DFT results

Task: estimate the MACE-MPA-0 (machine-learned potential) result for orthorhombic iron tantalum oxide FeTaO4 in F222.
Answer: bulk modulus K 167 GPa

Task: estimate the DFT (PBEsol) result for orthorhombic copper cobalt tin selenide Cu2CoSnSe4 in Fmm2 (-1.5% strain applied along the [001] axis).
Answer: total magnetic moment per atom 0.00 μ_B/atom

Q: What does DFT (PBE) give for tetragonal potassium titanium tantalum oxide KTi2TaO6 in P4mm (keeping the KSc2TaO6 lattice) (remark: doubtful)?
A: The largest on-site spin moment is 1.197 μ_B.

Task: estimate the r2SCAN meta-GGA result for GaAl2AsSb2 in P3m1.
Answer: mean atomic volume 26.9 Å³ per atom

Task: estimate the SevenNet-l3i5+D3(BJ) (machine-learned potential) result for orthorhombic ordered Zr0.5Ti0.5O2 in Cmmm.
Answer: mean atomic volume 11.8 Å³ per atom

Task: estimate the LAK result for delta′-Ti2N (pressurized to 2.5 GPa).
Answer: DOS within ~0.2 eV of E_F 0.401 states/eV per atom

Task: estimate the mBJ result for trigonal magnesium zinc sulfide MgZn2S3 in P3m1 (biaxially strained by +3% in the (0001) plane).
Answer: calculated bandgap energy 3.83 eV

Q: What does SCC-DFTB (tight binding) give for 4H diamond (C) in P63/mmc?
A: The calculated E_g^dir is 6.790 eV.
Measurements on C (diamond, Fd-3m) find a smallest direct gap of 7.4 eV (300 K).

Q: What does DFT (PBEsol) give for tetragonal Pd3Ni4Ge4Si in I4mm?
A: The mean atomic volume is 13.5 Å³ per atom.

Task: estimate the DFT (PBEsol) result for monoclinic Zr2HfGeO8 in Cm.
Answer: electron band mass 0.98 mₑ

Q: What does PBE+D3(BJ) give for trigonal InGa3Se3S in P3m1?
A: The calculated E_g^dir is 0.715 eV.

Task: estimate the rigid-ion Morse (force field) result for tetragonal SrSnO3 in I4/mcm (+2.25% uniaxial strain along [001]).
Answer: E_strain 4.635 meV per atom and uniaxial stress (tension positive) 4.794 GPa

Q: What does DFT (PBE) give for PbVO3 in P4mm (+1.5% biaxial strain in the (001) plane)?
A: The calculated bandgap energy is 0.42 eV.

Q: What does DFT (PBE) give for tetragonal ScCu2PS2 in I4/mmm?
A: The calculated bandgap energy is 0.00 eV.

Task: estimate the PBE+D3 result for cubic perovskite RbZnF3 in Pm-3m (biaxially strained by +2% in the (110) plane) (remark: doubtful).
Answer: reciprocal of the direction-averaged inverse hole effective mass 1.210 mₑ

Task: estimate the WC result for KGaSiO4 in P63.
Answer: electron band mass 0.48 mₑ